First-principles data

Mn/Re(0001) (single adatom) was studied in r2SCAN+rVV10, where its nearest-neighbour distance to Re at the preferred adsorption site equals 2.63 Å, its adatom z coordinate at its ground-state site, with the clean surface's topmost atom at z = 0 equals 2.10 Å, its Bader charge at the most stable site equals 0.52 e, its Hirshfeld spin moment (absolute value) of the adsorbed atom at its global-minimum adsorption site equals 4.54 μ_B and its energy in the hcp hollow less that in the fcc hollow equals 0.086 eV.